Formula & Symmetry & System & Method & Remark & Result & lab value \\
\hline
tetragonal GdGeSn & I$\bar{4}$m2 & - & PBE & - & theoretical band gap 0.0 eV & - \\
trigonal WTaN & P3m1 & 3/3 superlattice & PET-OMat-S (machine-learned potential) & - & formation energy -0.4 eV/atom & - \\
orthorhombic CoMnY & Imma & - & RPBE & - & magnetic moment 0.9 μB per atom & - \\
MoTaSe2S2 & P3m1 & 4 + 4 superlattice & r²SCAN+rVV10 & - & theoretical band gap 0.0 eV & - \\
gallium(II) sulfide (GaS) & - & freestanding sheet, bilayer, 180° twist, S above a hollow site & HSE03 & - & theoretical E$_g$ (direct) 2.908 eV & - \\
gold (Au) & - & - & r²SCAN+D3(BJ) & - & DOS within ~0.4 eV of E$_F$ 0.263 states/eV per atom & - \\
trigonal Cu$_3$PtNiIr & P3m1 & 1/1 superlattice & r2SCAN & - & magnetic moment 0.2 μB per atom & - \\
NbSSe & - & freestanding sheet, 2L, θ = 0°, Se-over-hollow registry & PBE & doubtful & electron work function 5.8 eV & - \\
MgFeS2O8 & C2/m & 1 + 1 superlattice & TPSS & - & largest on-site spin moment 3.621 μB & - \\
monoclinic Cd$_2$Pb$_2$Se$_2$TeS & Pc & 2/2 superlattice & PET-OMAD-S (machine-learned potential) & - & bulk modulus 45 GPa & - \\
WS2 & - & sheet, two layers, turned 180°, S over S & optB88-vdW & - & theoretical E$_g$ (direct) 1.829 eV & - \\
tin disulfide (SnS$_2$) & - & freestanding sheet, double layer, interlayer rotation 180°, S–S eclipsed across the interface & PBE+D3(BJ) & - & theoretical band gap 1.5 eV & - \\
tetragonal WGeSi & I4mm & - & PBE & doubtful: it includes the strain energy of another functional's geometry & formation energy -0.1 eV/atom & - \\
zinc blende SiGe & F$\bar{4}$3m & 1/1 superlattice & PBEsol & - & density 3.940 g/cm^3; mean NN distance 2.398 Å; lattice parameter along the a axis 5.537 Å; mean separation ⟨d⟩ between silicon and its 4 closest neighbors 2.398 Å; mean separation ⟨d⟩ between germanium and its 4 closest neighbors 2.398 Å & - \\
indium monosulfide (InS) & - & freestanding sheet, parallel bilayer, S-on-S stacking & PBE+D3(BJ) & - & valence band maximum below the vacuum level 6.2 eV & - \\
NaInSe2 & I-42d & - & r2SCAN & - & harmonic average of the effective mass of holes over crystal directions 0.571 m_e & - \\
tetragonal ZnSrNF & P4/nmm & - & PET-MAD-S 1.6 (machine-learned potential) & - & elastic tensor component C$_{44}$ 15.36 GPa; maximum zone-centre phonon frequency ω$_{max}$ of the modelled cell 441.5 cm^-1; ν$_{VRH}$ 0.345; polycrystalline longitudinal elastic wave velocity v$_l$ 4.799 km s⁻¹; aggregate shear-wave velocity V$_S$ 2.335 km s⁻¹; Θ$_D$ (elastic) 322.2 K & - \\
rhombohedral GaInO$_3$ & R3c & - & PBEsol & - & formation energy -1.8 eV/atom & - \\
WSeTe & - & freestanding sheet, double layer, interlayer rotation 180°, Te at the Se top site & HSE06 & - & theoretical E$_g$ (direct) 1.409 eV & - \\
LuLaGeI$_2$ & - & freestanding sheet, double layer, interlayer rotation 180°, I at the Ge top site & PBEsol+D3(BJ) & doubtful & CBM depth below vacuum 4.4 eV & - \\
NiSe & R3m & - & PET-OMat-S (machine-learned potential) & - & formation energy -0.3 eV/atom & NiSe (phase not stated): formation enthalpy = -74.893 kJ/mol, or -0.38811 eV/atom \\
orthorhombic GaInPAs & Pmm2 & 1/1 superlattice & PBEsol & - & VRH shear modulus G 36.46 GPa; VRH Young's modulus 92.78 GPa; ν$_{VRH}$ 0.272; empirical Vickers hardness estimate 5.505 GPa; polycrystalline longitudinal elastic wave velocity v$_l$ 4.810 km s⁻¹; aggregate shear-wave velocity V$_S$ 2.690 km s⁻¹ & - \\
orthorhombic Ni$_6$MoCr & Pmm2 & 1/1 superlattice & r2SCAN & - & DOS within ~0.4 eV of E$_F$ 1.000 states/eV per atom; spin polarization around the Fermi energy 20.45 %; largest on-site spin moment 2.793 μB & - \\
hexagonal Hf$_2$Br$_3$Cl$_3$ & P$\bar{6}$2m & - & PBE+D3(BJ) & doubtful & cell volume per atom 28 Å³/atom & - \\
Y2Al2SiGe & Amm2 & 1 + 1 superlattice & rSCAN & doubtful: it includes the strain energy of another functional's geometry & formation energy -0.7 eV/atom & - \\
PdIr & P-3m1 & 2 + 2 superlattice & PET-OMAD-S (machine-learned potential) & - & formation energy 0.1 eV/atom & - \\
cubic SiGeO$_4$ & F$\bar{4}$3m & 1/1 superlattice & rigid-ion Morse (force field) & - & cell volume per atom 19 Å³/atom & - \\
gallium telluride (GaTe) & - & freestanding sheet, bilayer, 180° twist, Te above a hollow site & PBE0@PBE & - & theoretical E$_g$ (direct) 2.409 eV & - \\
rhombohedral Ti$_2$BiLiO$_6$ & R3 & - & PBEsol & - & formation energy -2.5 eV/atom & - \\
trigonal Sn$_2$S$_2$SeTe & P3m1 & - & PBE+D3(BJ) & - & cell volume per atom 25 Å³/atom & - \\
hexagonal Ba$_6$PNBi$_2$ & P$\bar{6}$m2 & 2/2 superlattice & PBE & - & cell volume per atom 39 Å³/atom & - \\
Ba2Sr2TeSe3 & P4/mmm & 1 + 1 superlattice & HSE06 & - & theoretical band gap 2.8 eV & - \\